Calculated properties

[harmonic transition-state theory on RPBE//rev-vdW-DF2] reaction Ni(tmeda)* → Ni* + tmeda* on Si-terminated NiSi2(111) precovered with 15.6 Ni per nm², 1.15 nm² cell, tmeda: tetramethylethylenediamine (remark: the barrier may be too high, as the path starts above the reactants' lowest state; the saddle has no imaginary mode on a rigid slab; the program warned about an electronic state): log10(k1/s⁻¹), forward step, T = 200 °C = 1.8, log10(k1/s⁻¹), forward step, T = 300 °C = 3.5, log10(k1/s⁻¹), forward step, T = 400 °C = 4.7, log10 of the backward rate constant in site⁻¹ s⁻¹ at 300 °C and unit coverages = 5.1
[HSE06] h-boron nitride, Al_B–B_N complex, at the measured lattice, charge +3, spin 1/2, about Cs symmetry, nucleus: B with 3 N at 1.56 to 1.57 Å and 1 Al at 2.13 Å, part of the defect and with the most spin (remark: in a test radical the isotropic part was over 25% off the all-electron value): smallest-magnitude ¹¹B A-tensor principal component = 109 MHz, middle ¹¹B hyperfine tensor eigenvalue (ordered by magnitude) = 109 MHz, largest-magnitude principal value of the ¹¹B hyperfine tensor = 211 MHz, core polarisation term of the ¹¹B isotropic HFCC = -46.5 MHz
[PBEsol] α-cristobalite SiO2(101) with 4.9 single silanols per nm², band of the bend of OH bonded to Si (mixed with the Si-O stretch of OH bonded to Si; motion of the slab's own bonds; one mode per cell) at the reacting site before the step O-H* + Ru(EtCp)(dmpd) → O-Ru(EtCp)* + Hdmpd (dmpd = 2,4-dimethylpentadienyl), 1.6 nm² cell (remark: not checked against measurements; rough, from few k-points): total in-plane IR intensity per cell (both components added) = 110 km/mol
[optB88-vdW on rev-vdW-DF2 geometries] (111) face of bare nickel, ordered monolayer of the thiol C11H22S (R-SH → RS* + ½ H2, R = undec-10-enyl), areal density 3.85 nm⁻², 1-molecule supercell (remark: not checked against measurements; uncertain by about 0.2 μB): adsorption-induced change in the spin magnetic moment of the ferromagnetic slab = -0.3 μB per molecule
[transition-state theory on rev-vdW-DF2//r²SCAN+rVV10] diamond(100)(2×1) with a single H on every dimer atom, etch step (*C)2(*CH)CH + CF3(g) → (*C)2(*CH)C• + CHF3(g) (CF3• taking H), lateral cell size: 1.01 nm² (remark: r2SCAN+rVV10 missed its lab check on barriers; semilocal DFT tends to lower or remove radicals' barriers): log base 10 of the number of barrier crossings per second per open site from the gas at 25 °C and 1 Torr = 3.9, log base 10 of the number of barrier crossings per second per open site from the gas at 250 °C and 1 Torr = 3.4, log base 10 of the number of barrier crossings per second per open site from the gas at 600 °C and 1 Torr = 3.3
[HSE06] Si (silicon), Pt_Si–Fᵢ complex, energetically preferred configuration in each charge state: relaxation volume at charge +1, Fermi level at the top of the valence band = 7.1 Å³, relaxation volume ΔV_rel of the +1 charge state, Fermi energy at the conduction band edge = 4.3 Å³, rate of change of the formation energy with equibiaxial tensile strain in (001), charge +1, Fermi level at the top of the valence band = -55 meV/%, dE_f/dε for uniaxial stress ∥ [110] (ε > 0 in tension, q = +1, EF = E_VBM, min. over orientations) = -84 meV/%, formation energy change per unit tensile strain under [110] uniaxial stress, highest value over orientations, q = +1, EF at the valence band maximum = 33 meV/%
[r2SCAN] amorphous ternary oxide containing indium and gallium in a mole ratio of 2 to 1, O atom (bonded to 4 In; 3.28 Å from the defect) at interstitial H (charge -1; as H on metal; nearest metals In at 1.8 Å, In at 2.0 Å, Ga at 2.4 Å, Ga at 3.3 Å and Ga at 3.6 Å) (remark: not checked against measurements; a learned potential made the glass; usually not the lowest form at this charge; without the cell's charged background, about 0.2 eV higher per unit of positive charge; with the core hole its sign may differ): O 1s BE shift (initial state only) vs. mean O BE of the defect-free film = 0.16 eV, initial-state ΔBE(O 1s) vs. the same atom without the defect = -0.18 eV
[r²SCAN+rVV10] cubic zinc-blende AlN with 16.7% of the cations substituted by Sr and 16.7% by Ge, fully relaxed, single Al₃₂Sr₈Ge₈N₄₈ SQS (remark: not checked against measurements): lattice parameter a = 4.562 Å
[rev-vdW-DF2//r²SCAN+rVV10] HfOF₂ (amorphous), ligand transfer F* + SiCl2(CH3)2 → Cl* + SiFCl(CH3)2, which hands Cl to a top Hf atom (originally bonded to 6 F), in-plane supercell area: 1.39 nm2 (remark: r2SCAN+rVV10 missed its lab check on barriers; a more strongly bound state lies off this path; one site of one small amorphous model; the barrier may be largely the molecule's release from another site): overall barrier including desorption (largest rise from any state to a later one) = 0.94 eV
[r2SCAN] amorphous In-Ga-Zn oxide (In:Ga:Zn = 3:1:1), 10 O atoms (those within 4 Å of the defect) at an O vacancy holding one H (charge -1; as H on metal; the missing O was bonded to 4 In; nearest metals In at 2.1 Å, In at 2.1 Å, In at 2.5 Å, In at 2.6 Å and In at 2.8 Å) (remark: not checked against measurements; a learned potential made the glass; it may ionize in a larger cell; metals trap two of the electrons, and in HSE06 such forms are almost never as stable as charge +1; without the cell's charged background, about 0.2 eV higher per unit of positive charge): mean initial-state chemical shift in O 1s binding energy with respect to the same sites in the defect-free host = -0.04 eV
[rev-vdW-DF2//r²SCAN+rVV10] Ti(NMe2)4 adsorbed on bare rutile TiO2(110), coverage 0.87 per nm², reacted: split into TiC6H18N3 (on O and Ti) and C2H6N (on Ti), 1 Ti-N bond opened (remark: not checked against measurements; depends on the slab's thickness; other products may be lower): ΔE_ads, reactive, from the gas phase (exothermic < 0) = -2.86 eV
[harmonic transition-state theory on rev-vdW-DF2] reaction HI* → H* + I* on Rh(111) precovered with 1.9 (Cp) per nm², periodic surface cell of 1.57 square nanometres (remark: this method missed its lab check on clean surfaces' barriers; the saddle is mainly another motion than the bond's breaking): log10(k1/s⁻¹), forward step, T = 200 °C = 12.2, log10(k1/s⁻¹), forward step, T = 300 °C = 12.3, log10(k1/s⁻¹), forward step, T = 400 °C = 12.3, log10 of the backward rate constant in site⁻¹ s⁻¹ at 300 °C and unit coverages = -4.9
[one-shot HSE06 on r²SCAN+rVV10 orbitals and geometries] a free-standing (010) film of 6 cation layers cut from antipolar orthorhombic (Pbca) HfO2, indexed on a 10.0 × 5.2 × 5.0 Å cell, with 2 HF taken up on each face per 50 Å² cell (remark: not checked against measurements): E_surf (mean of both faces, relative to the crystal and free HF at 0 K) = 0.13 J/m^2, formation energy relative to monoclinic P21/c bulk and gas-phase HF at 0 K = 90.7 meV per cation, energy of the parent bulk crystal relative to the bulk monoclinic (P21/c) phase = 56.9 meV per cation
[RPBE] single Mo adatom at a close-packed step on the Ag(100) surface (remark: the adatom is metastable, as it's lower once it enters or rearranges the surface): step-foot site energy referenced to the terrace = -0.339 eV
[ωB97X-D3(BJ)] ligand redistribution MoO₂Br₂(g) + Ga(CH₃)₃(g) → MoO₂(CH₃)Br(g) + Ga(CH₃)₂Br(g): Mo–Br bond distance (reacting bond, first reactant) = 2.38 Å, Mayer bond order of the reacting Mo-Br bond in the first reactant = 1.03, Hirshfeld charge of Mo in the first reactant = 0.83 e, r(Ga-C) for the reacting bond of reactant 2 = 1.97 Å, Mayer's bond order for the reacting gallium-carbon bond in the second-listed reactant = 1.03, Ga Hirshfeld charge (reactant 2) = 0.52 e
[RPBE//rev-vdW-DF2] reaction H₂* → 2 H* on Al/Ir-terminated IrAl(110) precovered with 11.7 H per nm², periodic surface cell of 1.02 square nanometres: ETS − EIS, with the adsorbed reactant as initial state = 1.16 eV, activation barrier for the back reaction starting from separately adsorbed products = 1.93 eV, transition-state energy relative to the gas-phase reactant = 1.17 eV